Simulation summary

With r2SCAN, we obtain for N substituting for C in Y5C (space group #166) (1 out of 4) a cell parameter a of 3.582 Å, a unit-cell parameter c of 45.30 Å, an average nearest-neighbor distance at the 6-coordinate dopant site of 2.458 Å and a relative change in mean atomic volume of -1.457 %.
Calculations on La2MnPd3Sb4 (space group #21) with PBEsol (remark: not the ground state) yield a cell parameter a of 6.446 Å, a b-axis lattice constant of 6.460 Å and a unit-cell parameter c of 10.72 Å.
Calculations on Te substituting for Hf in hafnium(IV) oxide (space group #137) (1 out of 16) with HSE06 yield a cell parameter a of 3.586 Å, a unit-cell parameter c of 5.193 Å, an average nearest-neighbor distance at the 4-coordinate dopant site of 2.147 Å and a relative change in mean atomic volume of 0.669 %.
With r2SCAN, we obtain for Y substituting for Sc in Sc2Ir6B (space group #225) (1 out of 8) a cell parameter a of 8.036 Å, an average nearest-neighbor distance at the 12-coordinate dopant site of 2.885 Å and a relative change in mean atomic volume of 0.926 %.
With PBEsol, we obtain for Ag substituting for Cu in UCu2As2 (space group #164) (1 out of 12) a cell parameter a of 4.020 Å, a unit-cell parameter c of 6.493 Å, an average nearest-neighbor distance at the 4-coordinate dopant site of 2.547 Å and a relative change in mean atomic volume of 1.284 %.
With r2SCAN, we obtain for Sb substituting for As in LaPdAs (space group #194) (1 out of 8) a cell parameter a of 4.433 Å, a unit-cell parameter c of 8.048 Å, an average nearest-neighbor distance at the 3-coordinate dopant site of 2.651 Å and a relative change in mean atomic volume of 1.782 %.
With r2SCAN, we obtain for Ba4Pd3 (space group I-43d) a cell parameter a of 9.807 Å.
Calculations on LaRhCuZn (space group #160) with r2SCAN yield a cell parameter a of 4.299 Å, a unit-cell parameter c of 14.67 Å, a D_calc of 7.868 g cm⁻³, an average distance from each atom to its closest neighbor of 2.622 Å and a minimum nearest-neighbour distance of 2.524 Å.